{"formula": "aminated monoclinic HfO2(001), with 3.8 bridging NH2 and 3.8 bridging OH per nm²", "case": "surface O atom (bonded to 2 Hf, and to Mo of the adsorbate; 0.1 Å below the adsorbate-free surface's top heavy atom) beside intact adsorbed MoF6, coverage 0.95 per nm²", "xc": "r2SCAN on r2SCAN+rVV10 geometries", "remark": "the surface is metastable, as it has a lower form; at best metastable, as a reacted form is lower; less sure, as electrons probably drifted into a level that the hole pulls down", "QTAIM charge of O in the presence of the core hole, including the hole's charge [e]": -0.74}
{"formula": "Ru(0001), with a quarter layer of O in hcp hollows (2×2)", "case": "band of the symmetric Ru-C stretch of CH bonded to two C and Ru (one mode per cell) at the reacting site after the step RuCp2 → C10H9Ru* + H* (RuCp2 dissociates at a C-H bond of a ring), 1.0 nm² cell", "xc": "r2SCAN+rVV10", "remark": "the product may have lower forms", "average length of the stretching bonds [angstrom]": 2.187, "Cartesian spring constant between the bonded atoms along the internuclear axis [eV/Å²]": 6.1, "contrib. of named motion to band [%]": 65}
{"formula": "c-silicon", "case": "Fe_i-In_Si, in its lowest form at each charge", "xc": "HSE06 hybrid DFT", "Ω_rel for q = +1 with EF at the valence-band maximum [Å^3]": 18.4, "defect relaxation volume in charge state +1 at EF = E_CBM [Å^3]": 15.5, "lowest (most negative or least positive) strain derivative of the formation energy among defect orientations, (001) biaxial tension, charge state +1, Fermi level at the valence band maximum [meV/%]": -154, "max. slope of formation energy vs. (001) biaxial tensile strain across orientational variants of the defect, q = +1, EF = VBM [meV/%]": -116, "minimum ∂E_form/∂ε over orientations, uniaxial tension along [110] with lateral relaxation, charge state +1, Fermi level at Ev [meV/%]": -80, "maximum strain derivative of the defect formation energy over orientations, uniaxial tension along [110], charge state +1, Fermi level at the VBM [meV/%]": -29}
{"formula": "dinickel silicide", "sg": "Pnma, orthorhombic", "case": "Co2Si-type structure, axes b < a < c, in tension along [001], other stresses relaxed", "xc": "r2SCAN meta-GGA", "ρv² of the slowest elastic wave at 17.5% elongation [GPa]": 13.1}
{"formula": "α-cristobalite SiO2(101) with 4.9 single silanols per nm²", "case": "O atom (in C2H5OSb; bonded to C and Sb) of the adsorbed product of the step O-Sb(OEt)2* + H → O-Sb(OEt)* + EtOH (earlier: Sb(OEt)3 binds at O-H and loses OEt as EtOH), coverage 0.61 per nm²", "xc": "HSE06 ΔSCF on r2SCAN+rVV10 geometries", "remark": "not checked against measurements; the product may have lower forms; less sure, as electrons probably drifted into a level that the hole pulls down", "core-level O 1s binding-energy shift (relative to O bonded to C and Sb in gaseous Sb(OEt)3) [eV]": -0.28}
{"formula": "amorphous oxide of In and Ga in the atomic ratio 1:2", "case": "O atom (neighbours Ga at 1.84 Å (which has 4 O), Ga at 1.93 Å (5 O), Ga at 1.96 Å (3 O); 3.06 Å from the defect) at an O vacancy with one H 3.7 Å away (charge 0; as H on metal; the missing O was bonded to 3 Ga; the metals nearest to the vacant site are Ga at 1.8 Å, Ga at 1.9 Å, In at 2.7 Å, Ga at 2.9 Å and Ga at 3.8 Å)", "xc": "r2SCAN meta-GGA", "remark": "a learned potential made the glass; this form is never the stable one in HSE06", "s contribution to the local spin moment in the PAW sphere [electrons]": 0.007, "p spin population ρp inside the atom's PAW sphere [electrons]": 0.044}
{"formula": "interstitial H in amorphous In-Mg-Zn-O with an In:Mg:Zn atomic ratio of 3:1:2", "case": "Fermi level at the conduction band minimum, against ½H2", "xc": "HISS", "remark": "a learned potential made the glass; not checked against measurements", "σ(E_f) over sites, q = +1 [eV]": 0.29, "σ(E_form) over sites (q = -1, hydride only at q = -1) [eV]": 0.33}
{"formula": "scandium trialuminide", "sg": "Pm-3m, cubic", "case": "L12 structure, in tension along [221], other stresses relaxed", "xc": "DFT (PBEsol)", "true stress in tension at 15% strain [GPa]": 11.5, "true stress in tension at 17.5% strain [GPa]": 11.8, "true stress in tension at 18.1% strain [GPa]": 11.7, "true stress in tension at 18.8% strain [GPa]": 11.6, "true stress in tension at 19.4% strain [GPa]": 11.6, "true stress in tension at 20% strain [GPa]": 7.53}
{"formula": "4H-silicon carbide", "sg": "P63mc, hexagonal", "case": "N_i-S_C, 4H polytype, charge -1, on the C site with 4 Si at 1.88 to 1.90 Å, atom: N with 4 Si at 1.76 to 1.82 Å, part of the defect", "xc": "HSE06 ΔSCF on r2SCAN geometries", "remark": "such values missed their lab check", "N 1s BE shift referenced to the nitrogen-on-carbon defect with charge +1 [eV]": -5.03}
{"formula": "gas-phase reaction MoBr4 + NH3 → MoBr3(NH2) + HBr", "xc": "PBE0-D3(BJ)", "remark": "not checked against measurements", "ΔS(298 K, 1 bar) for the reaction [J/(mol K)]": 17}
{"formula": "anosovite-type tantalum(V) nitride", "case": "Sc_Ta, on the 4c site with 6 N neighbours at a mean 2.08 Å", "xc": "HSE06 hybrid DFT", "remark": "a lower state may be missing", "lower limit of the stable charge states [e]": -2}
{"formula": "Al(111) (clean surface)", "case": "ordered monolayer of the alkyne C6H10 (R-C≡CH → RCC* + ½ H2, R = butyl), 4.15 molecules per nm², 2 per cell", "xc": "optB88-vdW on rev-vdW-DF2 geometries", "remark": "not checked against measurements; noisy by about 0.05 eV", "substrate work function before coating [eV]": 4.22}
{"formula": "Al8SbAs7", "sg": "F-43m, cubic", "case": "Mg_Al, an ordered alloy, on the 16e site with 3 As + 1 Sb neighbours at a mean 2.49 Å", "xc": "r2SCAN with HSE06 band edges + a polaron self-interaction correction", "remark": "may be too deep; this method missed its lab check", "(0/1-) acceptor level above the valence band [eV]": 0.46, "(0/1-) acceptor level below the conduction band [eV]": 1.19}
{"formula": "reconstructed, initially bare β-Si3N4(0001) surface with 6.0 HF/nm² adsorbed", "case": "removal of one surface atom as SiF4(g), 1.50 nm² cell", "xc": "RPBE//r2SCAN+rVV10", "remark": "not checked against measurements; a rebuilt layer, which a real surface needn't reach; an upper bound", "lowest-energy removal cost among the sites examined, any ligands taken off the surface [eV]": 6.67}
{"formula": "adsorbate-free wurtzite ZnO(10-10)", "case": "ligand transfer O* + POCl3 → O-POCl2* + Cl*, which hands Cl to a top Zn atom (originally bonded to 3 O), 1.34 nm² cell", "xc": "transition-state theory on HSE06-D3(BJ)//r2SCAN+rVV10", "remark": "not checked against measurements", "log10 of the surface reaction rate constant in s⁻¹ at 150 °C, from the adsorbed state": 9.6, "log10 of the surface reaction rate constant in s⁻¹ at 250 °C, from the adsorbed state": 10.1, "log10 of the surface reaction rate constant in s⁻¹ at 350 °C, from the adsorbed state": 10.4}
{"formula": "freestanding (010)-oriented ZrO2 thin film 6 cation layers thick, cut from the ferroelectric orthorhombic Pca2_1 phase", "case": "polar axis c, with 4 H2O taken up on each face per 27 Å² cell", "xc": "r2SCAN+rVV10", "remark": "this method missed its lab check; the bare film is only metastable", "ΔE_ads per H2O vs. the bare slab (exothermic if negative) [eV]": -1.304}